First-principles data

In2AlGaO6 [R3], -3% biaxial strain in the (0001) plane, other dimensions held; PBE+D3; electron effective mass: 0.24 m_e
alpha-Ge3N4, +2% biaxial strain parallel to (0001); DFT-LDA; electron effective mass: 0.25 m_e
Rb2AgSbO4 [P21/m], on the lattice of Rb2AgAsO4; GGA-PBEsol; electron effective mass: 0.36 m_e
YPdInO4 [I4mm, #107]; r²SCAN; electron effective mass: 0.22 m_e
LaLuAl2O6 [R32, #155], +1% [0001] uniaxial strain; GGA-PBEsol; electron effective mass: 1.59 m_e
Li2CuW2O8 [P-1, #2]; GGA-PBE; electron effective mass: 1.19 m_e
GeHf2N4 [R3m, #160]; rev-vdW-DF2; electron effective mass: 0.16 m_e
CdP2 [I4122, #98], shear strain of +3% between the [110] and [001] directions; GLLB-SC; electron effective mass: 0.31 m_e
alpha-quartz SiO2 [P3221], at 1.5 GPa; GLLB-SC; electron effective mass: 0.52 m_e; vs measured: SiO2 (amorphous): electron mass 0.5 m_e (film, tunnelling effective mass, thermally grown thin oxide, Fowler-Nordheim tunnelling)
dolomite-type SrB2SnO6 [R-3]; DFT-LDA; electron effective mass: 0.65 m_e
Cd2SnZnO4 [Pmm2, #25]; PBE+D3; electron effective mass: 0.70 m_e
InAl5N6 [Cm]; PBEsol+D3(BJ); electron effective mass: 0.31 m_e
TiSiO4 [C2]; optB88-vdW; electron effective mass: 2.48 m_e
Al4P3As [R3m, #160]; r²SCAN; electron effective mass: 0.33 m_e
Na2PbO2 [C2/c]; rSCAN; electron effective mass: 0.77 m_e
CdHgBr4, sheet, +0.8% uniaxial strain in its plane, at right angles to a shortest lattice vector; GGA-PBE; electron effective mass: 0.48 m_e
CaTiO3 [Amm2, #38]; SCAN; electron effective mass: 0.71 m_e
NaLa2FeO6 [R-3, #148], +2% biaxial strain parallel to (11-20); LAK (remark: doubtful); electron effective mass: 1.95 m_e
Pb3HfZr2S9 [P3m1, #156]; DFT-LDA; electron effective mass: 3.86 m_e
K2SeBr6 [Fm-3m, #225], (001) biaxial strain, ε_∥ = +1%, ε_⊥ = 0; GLLB-SC; electron effective mass: 0.39 m_e
YLuSi2O7 [C2]; TPSS; electron effective mass: 0.47 m_e
HfZr2TiO8 [P-42m, #111], +1.5% biaxial strain parallel to (001); GGA-PBEsol (remark: doubtful); electron effective mass: 2.00 m_e
cubic perovskite PbSnO3 [Pm-3m]; GGA-PBEsol; electron effective mass: 0.24 m_e
InBN2 [P3m1, #156]; rev-vdW-DF2; electron effective mass: 0.16 m_e
Li6S2HI [C2, #5], -1.5% biaxial strain parallel to (001); PBEsol+D3; electron effective mass: 0.43 m_e
CaZnSi2O6 clinopyroxene, shear strain of +0.75% between the [100] and [010] directions; r²SCAN; electron effective mass: 0.42 m_e
BaZrO3 [I4/mcm, #140], -1.5% [001] uniaxial strain; GGA-PBEsol; electron effective mass: 0.49 m_e
Si3TiO8 [Cmmm]; r²SCAN; electron effective mass: 0.70 m_e
In2GaAlAs3P [Cm, #8]; r²SCAN; electron effective mass: 0.07 m_e
HfSiO4 [F-43m, #216]; DFT-LDA; electron effective mass: 0.65 m_e
SnSi3C4 [P-43m]; GGA-PBEsol; electron effective mass: 0.60 m_e
SnPb2SeTe2 [Imm2, #44]; GLLB-SC (remark: doubtful); electron effective mass: 0.27 m_e